First-principles data

otherwise H-covered Si(111), band of the rock of SiH2 bonded to Cl and Si (mixed with the motion of the slab's own bonds; one mode per cell) at the reacting site after the step SiH2Cl2(g) → SiH2Cl* + Cl* (at two neighbouring top atoms (bare Si and bare Si)), 1.2 nm² cell by DFT (PBEsol) (remark: not checked against measurements; the product may have lower forms; rough, from few k-points) -> integrated IR absorption intensity per cell, summed over both in-plane polarisations 0.9 km/mol
Ni at the coincidence interface of Ir(111) with Al-terminated α-Al2O3(0001), one solute atom per 0.77 nm², matched at 3:1 surface cells, rotated by 30°, Al2O3 strained by -1.1% and -1.1% by DFT (PBEsol) (remark: the same calculation in r2SCAN missed its lab check; an idealized interface, with no sites tried inside the Al2O3; the cell's two interfaces act on each other across the thin layer) -> Rice-Wang change in cleavage work per impurity atom (negative when embrittling), impurity left on the Ir side of the cleaved interface 0.07 eV
a Si vacancy near the interface of SiO2 on Si(001) (model 3), 2.1 Å into the Si from interface 1, at a site bonded to 4 Si, Fermi level at the VBM of Si, against Si by HISS (remark: one site in one model; the defect moves or rebonds away from this site; its rebonding leaves an atom further out short of a bond; not checked against measurements) -> formation energy of the defect with charge q = -2 5.14 eV
Ge(001)-(2×1)-H surface, reaction Ga(CH3)3(g) + H* → Ga(CH3)2* + CH4(g) (exchange with a surface group; the two bonds swap partners) at a surface Ge atom, surface supercell of 2.56 nm² by ωB97M-V//r2SCAN+rVV10 (remark: not checked against measurements) -> E_a (relative to the adsorbed state) 1.18 eV, transition-state energy relative to the separated reactants 0.69 eV, reverse activation barrier measured from the adsorbed final state 1.99 eV, max(E_j − E_i) over all states i and later states j of the reaction path, including the desorbed state 1.18 eV
amorphous In-Zn oxide (In:Zn = 5:1), O atom (neighbours In at 2.05 Å (which has 5 O), In at 2.16 Å (5 O), Zn at 2.16 Å (5 O), Zn at 2.30 Å (4 O); 2.85 Å from the defect) at an O vacancy holding one H (charge +1; as H on metal; the missing O was bonded to 2 In and 1 Zn; nearest metals Zn at 1.9 Å, In at 2.2 Å, In at 2.5 Å, Zn at 3.2 Å and In at 3.2 Å) by LAK ΔSCF on r2SCAN geometries (remark: not checked against measurements; a learned potential made the glass; without the cell's charged background, about 0.2 eV higher per unit of positive charge) -> O 1s core-level binding energy shift relative to the O average in the defect-free film -0.10 eV
cubic C (space group No. 227), C-site Co impurity at the 90-degree Shockley partial dislocation, Burgers vector 1/6⟨112⟩, line along ⟨110⟩, glide plane (111), core structure: glide set, with the double-period reconstruction, one defect per 10.1 Å of line by r2SCAN meta-GGA (remark: not checked against measurements) -> +1/0 charge-state transition energy at the dislocation core, referenced to the bulk valence band edge 0.64 eV, 0/-1 charge-state transition energy at the dislocation core, referenced to the bulk valence band edge 2.21 eV, -1/-2 charge-state transition energy at the dislocation core, referenced to the bulk valence band edge 2.55 eV, charge transition level ε(+1/0) in the bulk, relative to the VBM 1.60 eV, charge transition level ε(0/-1) in the bulk, relative to the VBM 2.96 eV, charge transition level ε(-1/-2) in the bulk, relative to the VBM 4.20 eV
an N vacancy with added F near the interface of Si3N4 on the polar faces of GaN, 3.9 Å into the GaN from interface 1, the Ga face, (0001), of GaN against Si3N4 by HSE06 hybrid DFT (remark: one site in one model) -> total spin moment in charge state +2 0.00 μB, shortest interatomic distance from the F atom to a bonded neighbour, Ga, charge state +2 2.147 angstrom, atomic charge of F in the intrinsic atomic orbital basis, charge state +2 -0.44 e
hydroxylated hexagonal La2O3(0001) surface with 10.0 OH/nm², reaction O-Ta(NtBu)(NEt2)2* + H2O → O-Ta(NtBu)(NEt2)(OH)* + HNEt2 (co-reactant's ligand exchange; following O-H* + Ta(NtBu)(NEt2)3 → O-Ta(NtBu)(NEt2)2* + HNEt2; the grafted Ta is bonded to one O and one OH of the surface), surface supercell of 1.20 nm² by HSE06-D3(BJ)//r2SCAN+rVV10 (remark: r2SCAN+rVV10 missed its lab check on barriers; the barrier may be largely the molecule's release from another site) -> E_a (relative to the adsorbed state) 0.38 eV, transition-state energy relative to the separated reactants -0.45 eV, reverse activation barrier measured from the adsorbed final state 0.32 eV, max(E_j − E_i) over all states i and later states j of the reaction path, including the desorbed state 0.57 eV
β-Ga2O3 (space group No. 12), vacant gallium site adjacent to a zirconium dopant on a gallium site, on Ga bonded to 4 O at 1.84 Å on average and Ga bonded to 4 O at 1.84 Å on average, magnetization 2 μB per cell at charge 0 and 1 μB per cell at charge -1 by r2SCAN meta-GGA (remark: it has rearranged away from the named sites; one charge is never the lowest (negative U); this method missed its lab check) -> (0/−1) defect level above the top of the valence band 1.02 eV, (0/−1) defect level below the bottom of the conduction band 2.00 eV
amorphous HfO2 with 6.7 OH per nm², then with OH replaced by F at 5.0 per nm², recoil ejection of HfF from the surface, 17.33 eV recoil of HfF as a whole along the outward surface normal, 3 Hf-O and 2 Hf-F bonds to the surface, Hf 1.91 Å below the highest atom, 1.19 nm² cell, 0 K, single trajectory, departing fragment = kicked atoms plus any ligands still attached, minus any atoms that broke away by r2SCAN molecular dynamics (remark: a learned potential made the glass) -> fragment rise at 170.8 fs 3.51 angstrom, fragment rise at 218.8 fs 4.01 angstrom
zinc-blende GaAs (space group F-43m), Au on Ga's site, net spin 3 μB at charge +1 and 2 μB at charge 0 by HSE06 hybrid DFT (remark: the spin is unsure; one charge would lose its carrier to a band; such energies were too low in their lab check) -> E_em for electron capture at q = +1 (vertical, if radiative) 1.25 eV, vertical optical transition energy for hole ionization at q = +1 0.10 eV
h-BN (space group No. 194), silicon dopant on a boron site adjacent to an aluminum dopant on a boron site, at the measured lattice, charge 0, spin 1/2, about C1 symmetry, nucleus: B with 3 N at 1.43 to 1.46 Å, 2.62 Å from the atom with the most spin by r2SCAN on HSE06 geometries -> ¹¹B quadrupolar coupling constant C_Q 3.72 MHz, Voronoi spin population of the atom 0.004 electrons
hydroxylated α-cristobalite SiO2(101) (single silanols, 4.9 OH/nm²), Cl atom (in BCl; bonded to B; accepting an H bond from O) of the adsorbed product of the step O-H* + O-BCl2* → (O)2BCl* + HCl (earlier: BCl3 binds at O-H and loses Cl as HCl), coverage = 0.61/nm2 by PBEsol ΔSCF on r2SCAN+rVV10 geometries (remark: not checked against measurements; the product may have lower forms) -> Cl 2p3/2 BE shift (reference: Cl attached to B in BCl3 vapor) -1.02 eV
TaN (space group P-62m), Mo migration by the vacancy mechanism, on Ta's site, paired with a vacancy of Ta by r2SCAN meta-GGA (remark: this method missed its lab check; may not be converged with the cell's size) -> activation energy for diffusion with a frozen-in vacancy concentration 3.95 eV
monoclinic ZrO2 (space group No. 14), titanium dopant on a zirconium site adjacent to a nitrogen dopant on an oxygen site, O site (4 × Zr, 2.15–2.27 Å), q = -1 by r2SCAN meta-GGA (remark: such values missed their lab check) -> initial-state O 1s core-level binding energy shift relative to the pristine crystal for an atom 2.2 Å from the defect center -0.08 eV, O 1s binding energy shift from the defect-free crystal in the initial-state approximation, for one atom 2.3 Å from the defect centre (lower value of 2 site types at this distance) -0.42 eV, initial-state O 1s core-level binding energy shift relative to the pristine crystal for an atom 2.3 Å from the defect center (higher value of 2 inequivalent site types at that distance) -0.25 eV, initial-state O 1s core-level binding energy shift relative to the pristine crystal for an atom 2.6 Å from the defect center -0.07 eV, initial-state O 1s core-level binding energy shift relative to the pristine crystal for an atom 2.7 Å from the defect center -0.28 eV, initial-state O 1s core-level binding energy shift relative to the pristine crystal for an atom 3.1 Å from the defect center -0.29 eV
C-on-Si substitution at the coincidence heterointerface of Pnma NiSi(010) and WC-prototype TaN(0001) with Ta termination, one impurity atom per 1.42 nm², near-coincidence match of 5:19 surface cells, in-plane rotation 7.4°, misfit accommodated by straining TaN 3.5% and -3% by r2SCAN meta-GGA (remark: not checked against measurements; an idealized interface, with no sites tried inside the TaN; the solute relaxes over 1 Å off that site) -> ΔE_seg for the lowest-energy segregation site, bulk NiSi substitutional reference (negative = attractive) -2.55 eV
amorphous In-Ga-Zn oxide (In:Ga:Zn = 1:4:1), O atom (neighbours Ga at 1.83 Å (which has 4 O), Ga at 1.99 Å (5 O), Zn at 2.09 Å (4 O); 3.23 Å from the defect) at an O vacancy (charge 0; the missing O was bonded to 2 Ga and 1 Zn; nearest metals Zn at 1.3 Å, Ga at 1.5 Å, Ga at 2.9 Å, Ga at 3.2 Å and Ga at 3.3 Å) by HSE06 ΔSCF on r2SCAN geometries (remark: not checked against measurements; a learned potential made the glass) -> O 1s core-level binding energy shift relative to the O average in the defect-free film -0.43 eV
orthorhombic TiSi2 (space group No. 63), V_Si–I complex, lowest-energy V_Si site, I coordination: 4 Ti + 8 Si, incl. E_f(V_Si), μ_I from I2(g), μ_Si from pure Si by r2SCAN+rVV10 on rescaled r2SCAN geometries (remark: not checked against measurements) -> solution energy without ZPE correction 4.04 eV, heat of solution with the ZPE correction calculated in r2SCAN 4.07 eV
gaseous MnCp(CO)(PH3)⁺, sextet, cation of: carbonyl(cyclopentadienyl)(phosphine)manganese by PBE0-D3(BJ)//ωB97X-D3(BJ) (remark: a ground state's spin is unsure) -> E_el(quartet) − E_el(sextet) -0.01 eV
amorphous oxide of Ga and Zn in the atomic ratio 1:1, O atom (bonded to 2 Ga and 2 Zn; 2.81 Å from the defect) at interstitial H (charge +1; as a hydroxyl; nearest metals Zn at 2.3 Å, Zn at 2.3 Å, Ga at 2.4 Å, Zn at 2.5 Å and Ga at 3.0 Å) by r2SCAN meta-GGA (remark: not checked against measurements; a learned potential made the glass; without the cell's charged background, about 0.2 eV higher per unit of positive charge; with the core hole its sign may differ) -> initial-state oxygen 1s core-electron binding energy minus its mean value in the film without defects 0.79 eV, initial-state oxygen 1s core-electron binding energy minus that of the same atom without the defect 0.09 eV
bare Rh(111), band of the symmetric C-H stretch of CH3 bonded to Al and Rh (one mode per cell) at the reacting site after the step AlMe3 → AlMe2* + Me*, 1.0 nm² cell by rev-vdW-DF2 (remark: not checked against measurements; the product may have lower forms) -> surface-normal component of the infrared intensity per cell 3.4 km/mol
gas-phase ligand exchange between SiF3CH3 and Al(CH3)3 to form SiF2(CH3)2 and Al(CH3)2F by transition-state theory with Eckart tunneling on r2SCAN-D4//ωB97X-D3(BJ) (remark: not checked against measurements) -> log10 of the bimolecular rate constant in cm³/(molecule·s) at 100 °C (high-pressure limit) -21.7, log10 of the bimolecular rate constant in cm³/(molecule·s) at 200 °C (high-pressure limit) -20.3, log10 of the bimolecular rate constant in cm³/(molecule·s) at 300 °C (high-pressure limit) -19.4, log10 of the bimolecular rate constant in cm³/(molecule·s) at 400 °C (high-pressure limit) -18.7
initially clean monoclinic WO3(001) with 1.8 HF per nm² adsorbed, reaction HF(g) → HF(surface, split or whole), cell area 1.08 nm² by RPBE//r2SCAN+rVV10 (remark: not checked against measurements) -> cumulative average reaction energy up to this coverage, starting from zero -0.20 eV, average reaction energy from 0.9 per nm² to this coverage -0.26 eV
an SnS-type monolayer of PbSnSeTe (Sn and Te above, Pb and Se below), in a form with no polar shift, on its own relaxed lattice by DFT (PBEsol) (remark: not checked against measurements; it has no polar well) -> relative energy (polar phase set to zero) 0.00 meV per 4-atom cell
Nb dissolved interstitially in a-SiCN:H with 39% H, q = 0, cell-to-cell mean by r2SCAN meta-GGA (remark: the glass is a bond-switching model; a saddle is unconfirmed; charge or spin leaves the guest in some cells) -> Bader charge on the niobium (Nb) atom at the migration transition state 1.58 e, total magnetic moment at the transition state of migration 1 μB, first-neighbor distance of Nb at the saddle point for migration 1.78 angstrom, distortion energy of the amorphous matrix at the saddle point for migration 9.10 eV
aqueous cleavage of the Ge-Ge bond of Ge(OH)-Ge at a corner of a ten-atom cage cut from germanium and capped with H, as on a (111) face (a cluster model of germanium) by water, +3 explicit H2O, pure H2O, associative by r2SCAN-D4/SMD//B3LYP-D4 (remark: this method missed its lab check; in ωB97M-V/SMD it lies below a neighboring minimum, so is no barrier from that side) -> ΔG‡(TS1) relative to separated reactants (Ge–O formation + 2 H transfers, 25 °C) 108.8 kJ/mol, G_rel of the 3rd TS (H transfer, T = 25 °C, zero at separated reactants) 119.2 kJ/mol, ΔG(isolated reactants → H-transfer TS4) at 25 °C 120.5 kJ/mol
gas-phase dissociation Pt(CO)3(py)⁺ → Pt(CO)3⁺ + pyridine, py: pyridine by ωB97M-V//ωB97X-D3(BJ) (remark: not checked against measurements) -> D(0 K) 1.69 eV
gaseous Mo(EtCp)H2, name: (ethylcyclopentadienyl)dihydridomolybdenum by binary-encounter-Bethe (BEB) theory on G0W0 levels//ωB97X-D3(BJ) (remark: not checked against measurements) -> peak electron-impact TICS 24.6 Å², position of the maximum in the electron ionisation cross-section 70 eV
cubic PtAl2 (space group No. 225), vacancy-mediated migration of germanium, occupying the Al lattice site, associated with a missing Al atom by PBEsol on r2SCAN geometries (remark: not checked against measurements) -> E_b(solute–vacancy), with E_b > 0 for attraction 0.17 eV
hydrogenated amorphous Si network (H12Si108) in which 10% of the atoms are H, reaction Si-H + CH3OH → Si-OCH3 + H2 of one molecule with one Si-H bond, chosen typical bond 1.49 Å, attacked Si 1×H + 3×Si, leaving H 1×Si by rev-vdW-DF2 on r2SCAN+rVV10 geometries (remark: the same calculation in r2SCAN+rVV10 missed its lab check on reaction energies; a learned potential made the glass; some cells of the glass have a lower form) -> energy of reaction (referenced to the free gas and pristine glass, with the byproduct desorbed to the gas phase, negative when favorable) -0.14 eV
RhCl(OH)(H2O)4⁺ (aq), octahedrally coordinated, singlet spin state by ωB97M-V/SMD//B3LYP-D4 with no outer waters -> E_HOMO -9.926 eV, E(LUMO) (may correspond to a diffuse state) -0.260 eV, solvation energy ΔE_solv in implicit solvent -369.7 kJ/mol, electric dipole moment μ (centre-of-mass origin) 9.48 D
w-AlN, vacant nitrogen site adjacent to a carbon dopant on a nitrogen site, charge +3, Cs symmetry, atom: the defect's C, with 4 Al as neighbours by HSE06 at r2SCAN's lattice -> largest wavenumber from the one-atom partial Hessian (rest of the lattice frozen) 790 cm-1